ZnBi2F8 (C2/m), (010) surface, 11.0 Å film | WC | IP 7.5 eV
W₃MoS₂Se₄Te₂ (P3m1), point defect P_Se (site 3 of 4), 1 in 12 | MACE-MPA-0 (machine-learned potential) (remark: doubtful: it includes the strain energy of another functional's geometry) | energy of substitution 1.1 eV
intermetallic Mn₂Pd₃Au₆(001) surface (C2/m), 9.8 Å film | PBEsol | vacuum work function 5.0 eV
intermetallic MgCuIn₄ (I4/mcm), point defect Ag_Cu, 1 in 4 | PBEsol (remark: doubtful) | DOS within ~0.4 eV of EF 0.305 states/eV per atom
Hg₂Zn₃S₃Se₂ (R3m) | PBE0 | calculated largest spacing between adjacent energy levels near the Fermi level 1.522 eV | calculated electronic gap between occupied and empty levels 1.522 eV
intermetallic ScHf₂Mn₉ (C2/m) | PBEsol (remark: doubtful: it relaxed to a cell whose proportions differ from the given one's by over 8%) | DOS within ~0.4 eV of EF 1.345 states/eV per atom | spin polarisation of the electronic states near the Fermi level 7.54 % | highest spin magnetic moment among all atomic sites 0.864 Bohr magnetons
Pt9NiSi5 (I-4m2), neutral H interstitial, 30-atom cell, from the pure elements | PBEsol | defect formation energy 1.1 eV
In₂GaP₂Sb (Cm), point defect Sn_In (next to 3 P and 1 Sb), 1 in 12 | r2SCAN+SOC (remark: doubtful) | energy of substitution 1.3 eV